r2SCAN+rVV10 gives FeCo2Pt3Ni2 (space group P4mm) a density of electronic states g(E) within roughly 0.2 eV on either side of the Fermi level of 0.751 states/eV per atom, a spin polarisation in the vicinity of the Fermi level of -61.53 % and a largest atomic spin magnetic moment of 3.062 μ_B. HSE gives IrPdGe<sub>2</sub> (space group Pmn2<sub>1</sub>, No. 31) a volume of 16 Å³ per atom. r²SCAN gives Fe<sub>3</sub>Co<sub>4</sub> (space group I4/mmm, No. 139) a density of electronic states g(E) within roughly 0.4 eV on either side of the Fermi level of 0.411 states/eV per atom, a spin polarisation in the vicinity of the Fermi level of -36.90 % and a largest atomic spin magnetic moment of 3.072 μ_B. rVV10 predicts that S-site P (PS) (site 1 of 2) in In<sub>3</sub>Ga<sub>3</sub>S<sub>2</sub>Te<sub>4</sub> (space group Cm, No. 8) (1 in every 6 substituted) (remark: doubtful) has an energy of substitution of 1.6 eV. HSEsol predicts that the (0 0 1) Ca<sub>2</sub>WO<sub>5</sub> surface (space group C2, No. 5) (16.1 Å slab) has a theoretical energy band gap of 5.0 eV. MACE-MPA-0 (machine-learned potential) predicts that Nb-site Sc (ScNb) in NbAu<sub>2</sub> (space group P6/mmm, No. 191) (1 in every 9 substituted) has an energy of substitution of -1.4 eV. LDA predicts that W2RuIr (space group C2/m) (remark: doubtful: it includes the strain energy of another functional's geometry) has a WIr–WRu mixing energy (Pmma endmembers as reference) of -7.629 meV/atom. r2SCAN+D3(BJ) gives the (010) surface of CuSbS (space group Pnma) (7.9 Å film) a γ<sub>surf</sub> of 0.6 J/m2. HSE gives the (0 0 1) TeSe surface (space group P2<sub>1</sub>2<sub>1</sub>2<sub>1</sub>, No. 19) (5.6 Å slab) (remark: doubtful: this k-mesh is coarse for a metal) a VBM depth below vacuum of 4.9 eV. HSE predicts that Ge<sub>4</sub>S<sub>2</sub>SeTe (space group P2<sub>1</sub>/m, No. 11) (remark: doubtful: it includes the strain energy of another functional's geometry) has a ΔE<sub>f</sub> of -0.1 eV per atom. GGA-PBEsol predicts that a (001) film of MgScNi (film thickness ~8 Å, plane indexed on the ordered lattice, Cd replacing the outermost Mg atoms) has an average nearest-neighbor distance of 2.542 angstrom, a thickness between the outermost atoms of 5.690 angstrom and a d<sub>NN</sub> between a substituted site and the rest of the film of 2.660 angstrom. r2SCAN+rVV10 gives NiTa<sub>2</sub>Se<sub>6</sub> (space group C2/m, No. 12) a density of electronic states g(E) within roughly 0.2 eV on either side of the Fermi level of 0.167 states/eV per atom. HSE predicts that the (0 1 0) Ag<sub>2</sub>NiGaF<sub>8</sub> surface (space group Cmmm, No. 65) (3.7 Å slab) has a largest atomic spin magnetic moment of 1.657 μ_B. r²SCAN gives the (1 1 0) RhSnTe surface (space group P2<sub>1</sub>/c, No. 14) (8.8 Å slab) an average nearest-neighbor distance of 2.570 angstrom, an extent of the slab's atomic coordinates along the surface normal of 8.664 angstrom and a minimum distance between any two atoms of 2.493 angstrom. LDA predicts that a neutral Cd vacancy (VCd) (next to 3 Se and 1 Te) in Cd<sub>3</sub>ZnSe<sub>2</sub>Te<sub>2</sub> (space group R3m, No. 160) (32-site supercell, all Δμ = 0 relative to the elemental phases) (remark: doubtful: it includes the strain energy of another functional's geometry) has a formation energy E<sub>f</sub> of 3.2 eV. optB86b-vdW+SOC gives the (110) surface of CoV (space group Pm-3m) (8.1 Å film) a density of electronic states g(E) within roughly 0.2 eV on either side of the Fermi level of 1.203 states/eV per atom, a largest atomic spin magnetic moment of 1.184 μ_B and a largest magnitude of the atomic orbital moment μ<sub>L</sub> of 0.044 μ_B.